Simulation summary

With GGA-PBEsol, we obtain for Si diffusion along the Σ9 (114)[1-10] symmetric tilt grain boundary in bcc Mo (remark: the same calculation in r2SCAN missed its lab check) an energy of the substitutional Si above the most stable state of Si there of 0.00 eV, an energy of the pair of substitutional Si and a vacancy on Mo sites above the most stable state of Si there of 1.53 eV and an energy of the Si interstitial or interstitialcy above the most stable state of Si there of 0.97 eV.
With r²SCAN on HSE06 geometries, we obtain for the Zr–vacancy complex (Zr_La–V_O) in A-lanthana (charge 0, spin 1/2, on the O site with 4 La at a mean 2.39 Å, about Cs symmetry, nucleus: La with 6 O at 2.37 to 2.78 Å, 3.51 Å from the atom with the most spin, mean of 2 alike) (remark: this charge is never the stable one) a net spin on the atom (in its Voronoi cell) of 0.125 electrons.
Calculations on the reaction O-AlBr2* + H2O → O-AlBr(OH)* + HBr (co-reactant's ligand exchange; following O-H* + AlBr3 → O-AlBr2* + HBr; the grafted Al is bonded to one O and one OH of the surface) on low-cristobalite SiO2(101) carrying 4.9 single (Q³) SiOH groups per 100 Å² (1.63 nm² cell) with r²SCAN+rVV10 (remark: the saddle covers only part of the step) yield a zero-point correction to the activation barrier (from the adsorbed state) of -0.03 eV and a zero-point correction to the transition-state energy (relative to the separated reactants) of 0.08 eV.
Calculations on diffusion of the C_O-V_O complex in alpha-quartz germania (P3121) (path: the lowest for long-range travel, charge 0) with r²SCAN (remark: not checked against measurements) yield a migration barrier of 2.63 eV.
With r²SCAN, we obtain for interstitial oxygen near the GeO2/Ge(001) heterointerface (1.2 Å into the Ge from interface 1, bonded to 2 Ge at charge 0, bonded to 2 Ge at charge -2) (remark: one site in one model; shallow levels aren't counted) a stable charge across the gap of Ge of 0.00 e.
With HSE06 on r²SCAN geometries, we obtain for an O atom (bonded to 4 In; 3.16 Å from the defect) at interstitial H (charge -1; as H on metal; nearest metals Zn at 1.9 Å, In at 1.9 Å, In at 2.1 Å, In at 3.1 Å and In at 3.2 Å) in amorphous multicomponent oxide with In, Ga and Zn cations in a mole ratio of 3:1:1 (remark: such values missed their lab check; a learned potential made the glass; usually not the lowest form at this charge; includes a lasting rearrangement of the glass) a quadrupole coupling C_Q of ¹⁷O of 4.20 MHz.
With LAK on r²SCAN geometries, we obtain for InGaZnO4 (R3m) with [Ge_In] = 4.9×10²⁰ cm⁻³ (4% of all In sites) (crystal with Ga and Zn in separate layers, periodic array of neutral dopants, at the undoped r2SCAN lattice, no spin-orbit coupling) (remark: the same calculation in HSE06 missed its lab check) a computed change in the band gap (undoped host with as many electrons in jellium) of 0.006 eV, a rise of the absorption edge (undoped host with as many electrons in jellium) of 0.773 eV, an optical effective mass (undoped host with as many electrons in jellium) of 0.359 m_e and a unscreened plasma energy (undoped host with as many electrons in jellium) of 1.37 eV.
With r²SCAN, we obtain for Th grain boundary diffusion along the Σ9 (114)[1-10] symmetric tilt boundary in fcc Ir (remark: this method missed its lab check) an energy of the substitutional Th above the most stable state of Th there of 0.03 eV and an energy of the pair of substitutional Th and a vacancy on Ir sites above the most stable state of Th there of 0.00 eV.
With r²SCAN+rVV10, we obtain for tetragonal P42/nmc ZrO2 with Y substituting 12.5% of the cation sites and charge-compensating vacancies on 3.12% of the O sites (clamped to the polar phase's (001) plane at -2% biaxial strain, in its own lowest orientation, one quasi-random Zr28Y4O62 cell) an effective coordination number of Y of 7.8, a mean bond length of Y of 2.321 Å, an effective coordination number of Zr of 6.8, a mean bond length of Zr of 2.151 Å, an effective coordination number of O of 3.5 and a mean bond length of O of 2.168 Å.
Calculations on antipolar orthorhombic (Pbca) HfO2 with Al on 6.25% of the cation sites and Nb on 6.25% of the cation sites (clamped to the polar phase's (001) plane at +2% biaxial strain, in its own lowest orientation, one quasi-random Hf28Al2Nb2O64 cell) with r²SCAN+rVV10 yield an effective coordination number of O of 3.3 and a mean bond length of O of 2.123 Å.
With r²SCAN, we obtain for the O–vacancy complex (O_N–V_N) in β-silicon nitride (on the N site with 3 Si neighbours at a mean 1.73 Å and the N site with 3 Si neighbours at a mean 1.74 Å, net spin 0 μB at charge 0 and 1 μB at charge -1, in a metastable form at charge 0) (remark: such values missed their lab check) an emission width at 0 K (electron capture at charge 0) of 0.56 eV and an emission width at 0 K (hole capture at charge -1) of 0.49 eV.
With ωB97X-D3(BJ), we obtain for the gas-phase oxidative addition Ru(C2H5)Cp(CO) + PH3 → RuH(C2H5)(PH2)Cp(CO) a reaction entropy at 298 K and 1 bar of -158.1 J/(mol K) and a zero-point contribution to the reaction enthalpy of 13.5 kJ/mol.
Calculations on Cl-passivated Ge(111), one Cl per top Ge, with 2.4 nm⁻² O added by adsorption (1.25 nm² cell) with r²SCAN+rVV10 (remark: a rebuilt layer, which a real surface needn't reach; from a provisional projection) yield a mean ICOHP of the intact back bonds to Ge before the modification (surface Ge bonded to 1 O of the added atoms) of -5.27 eV and a mean ICOHP of the intact back bonds to Ge after the modification (surface Ge bonded to 1 O of the added atoms) of -5.42 eV.
With LAK with a full core hole on r²SCAN geometries, we obtain for an O atom (neighbours Ga at 1.96 Å (which has 5 O), In at 2.11 Å (6 O), In at 2.19 Å (6 O), In at 2.27 Å (5 O); 2.09 Å from the defect) at an O vacancy (charge 0; the missing O was bonded to 2 In and 2 Ga; nearest metals Ga at 1.3 Å, In at 1.9 Å, In at 2.2 Å, Ga at 2.6 Å and Ga at 3.6 Å) in amorphous oxide of In and Ga in the atomic ratio 1:1 (1 eV broadening, energy scale calibrated to ZnO's measured peak) (remark: such values missed their lab check; a learned potential made the glass) an onset of the O K-edge absorption (where the cross-section reaches 0.25 Mb) of 531.30 eV, a centroid of the O K-edge absorption (over 528 to 548 eV) of 538.60 eV, a peak energy of the O K-edge absorption (1st of 3 peaks) of 532.9 eV, a peak energy of the O K-edge absorption (2nd of 3 peaks) of 536.7 eV and a peak energy of the O K-edge absorption (3rd of 3 peaks) of 542.0 eV.
Calculations on an O atom (bonded to 5 Zn; to 4 Zn without the defect; 2.98 Å from the defect) at an O vacancy (charge +2; the missing O was bonded to 4 Zn; nearest metals Zn at 2.1 Å, Zn at 2.4 Å, Zn at 2.5 Å, Zn at 3.1 Å and Zn at 3.2 Å) in amorphous In-Zn oxide (In:Zn = 1:5) with r²SCAN (remark: such values missed their lab check; a learned potential made the glass; includes a lasting rearrangement of the glass) yield a quadrupole coupling C_Q of ¹⁷O of -1.26 MHz and a field-gradient asymmetry η of 0.83.
Calculations on a Zn atom (bonded to 4 O and 1 H; to 4 O without the defect; 1.86 Å from the defect) at interstitial H (charge -1; as H on metal; nearest metals Zn at 1.7 Å, Zn at 1.8 Å, Zn at 1.9 Å, Ga at 3.5 Å and In at 3.5 Å) in amorphous In-Ga-Zn oxide (In:Ga:Zn = 2:1:3) with HSE06 on r²SCAN geometries (remark: such values missed their lab check; a learned potential made the glass; usually not the lowest form at this charge; includes a lasting rearrangement of the glass) yield a quadrupole coupling C_Q of ⁶⁷Zn of 23.0 MHz.